crystal, space group, theory, N(E_F) [per eV per atom]
La₂VPt₃Si₄, P-4m2, r²SCAN, 0.22
Hf₂IrGe₂, C2/m, r²SCAN, 0.44
NiPt3Al2, Cmmm, r²SCAN, 0.38
TiNb₃Sn₂B₂, P3m1, r²SCAN, 0.48